Computed values

MoPt₃ in Pm3̄m was studied in LAK, where its total magnetic moment per atom equals 0.55 μ_B/atom.
Within PBEsol+SOC, MnCo₂Pd in P4mm (under 9 GPa) is found to have a total magnetic moment per atom of 1.82 μ_B/atom.